Simulation summary

According to r²SCAN ΔSCF on r²SCAN+rVV10 geometries, a surface Ir atom (bonded to 9 Ir, and to N of the adsorbate; 0.1 Å above the adsorbate-free surface's top heavy atom) beside reacted SiH2(NMe2)2 (split into C4H12N2Si (on Ir) and 2 × H (on Ir)) on Ir(111) (clean surface) (coverage 0.98 per nm²) (remark: its lab check passed, but had no case like this; other products may be lower) has a core-level Ir 4f7/2 binding energy (from the Fermi level, calibrated to one measured line) of 60.69 eV, a core-level Ir 4f7/2 binding-energy shift (relative to the substrate's own line) of -0.12 eV, an initial-state part of the Ir 4f7/2 shift (relative to the substrate's own line) of -0.21 eV and a final-state (screening) part of the Ir 4f7/2 shift (relative to the substrate's own line) of 0.09 eV.